Calculated properties

## Hf2Pd3Ag in P4mm
PBEsol results
bulk modulus K: 169 GPa